Calculated properties

Calculations on the band of the bend of GeH bonded to Ge and two Si (4 modes per cell) at the reacting site before the step H* + H* → H2(g) (at two bonded surface atoms (Ge-H and Ge-H)) on (110)-oriented Si with H surface termination (simulation cell of 1.3 nm²) with r2SCAN+rVV10 (remark: not checked against measurements) yield an IIR per cell (E ⊥ surface) of 2.3 km/mol.

With r2SCAN+rVV10, we obtain for the band of the antisymmetric N-C stretch of CH3 bonded to N (mixed with the rock of CH3 bonded to N; 3 modes per cell) at the reacting site after the step O-H* + Mo(NMe2)4 → O-Mo(NMe2)3* + HNMe2 on α-cristobalite SiO2(101) with 4.9 single silanols per nm² (1.6 nm² cell) (remark: not checked against measurements; the product may have lower forms) an IIR per cell (E ⊥ surface) of 13 km/mol.

With GGA-PBEsol, we obtain for the band of the bend of OH bonded to two Hf (mixed with the Hf-O stretch of OH bonded to two Hf; the 4th highest in wavenumber of 4 such; one mode per cell) at the reacting site after the step O-H* + HfCl4 → O-HfCl3* + HCl on amorphous HfO2 surface with 6.7 OH groups per nm² (simulation cell of 1.2 nm²) (remark: not checked against measurements; one small patch, and a learned potential made the glass; the product may have lower forms) an IIR per cell (E ⊥ surface) of 25 km/mol.

Calculations on the band of the rock of CH3 bonded to Si (the highest in wavenumber of 3 such; 3 modes per cell) at the reacting site after the step O-H* + SiMe3(NMe2) → O-SiMe3* + HNMe2 on surface-hydroxylated α-Al2O3(1-102) with both non-bridging (4.1 nm⁻²) and bridging (4.1 nm⁻²) OH (simulation cell of 1.2 nm²) with GGA-PBEsol (remark: not checked against measurements; the product may have lower forms; rough, from few k-points) yield a total in-plane IR intensity per cell (both components added) of 300 km/mol.

With GGA-PBEsol, we obtain for the band of the up-and-down vibration of H bonded to three Ru (mixed with the in-plane vibration of H bonded to three Ru; 3 modes per cell) at the reacting site before the step SiH2* → SiH* + H* (earlier: SiH4 dissociates at its bond to H, then the fragment gives H to the face) on clean (0001) surface of ruthenium (simulation cell of 1.0 nm²) (remark: not checked against measurements; one H had left the Si atom beforehand, which the equation doesn't show) an IIR per cell (E ⊥ surface) of 0.0 km/mol.

Calculations on the band of the skeletal bend at Si bonded to three C and three Mo (mixed with the Mo-C stretch of CH3 bonded to Mo and Si; symmetric Mo-Si stretch of Si bonded to three C and three Mo; one mode per cell) at the reacting site after the step SiMe3(NMe2) → SiMe3* + NMe2* on clean (110) surface of molybdenum (simulation cell of 1.1 nm²) with GGA-PBEsol (remark: not checked against measurements; the product may have lower forms) yield an IIR per cell (E ⊥ surface) of 3.7 km/mol.

Calculations on the band of the scissor of NH2 bonded to Si (one mode per cell) at the reacting site after the step N-H* + SiMe3Cl → N-SiMe3* + HCl on β-Si3N4(0001) functionalized with NH2 at 6.0/nm² and NH at 6.0/nm² (simulation cell of 1.5 nm²) with GGA-PBEsol (remark: not checked against measurements; the product may have lower forms; rough, from few k-points) yield a total in-plane IR intensity per cell (both components added) of 9.2 km/mol.